Computed values

We ran RPBE + dilute-defect thermodynamics on Al3Zr4 [P6/mmm] (0.2 at% Al above stoichiometry) (remark: the same calculation in r2SCAN missed its lab check on diffusion in compounds; a lower path may exist) and found that its Q_eff(V_Zr, ⟂ c, 300 °C) = E_f + Em is 4.16 eV, its effective activation energy for Al interstitial-mediated diffusion in the basal plane at 300 °C (formation + migration) is 3.35 eV and its effective activation energy for Zr interstitial-mediated diffusion in the basal plane at 300 °C (formation + migration) is 5.64 eV.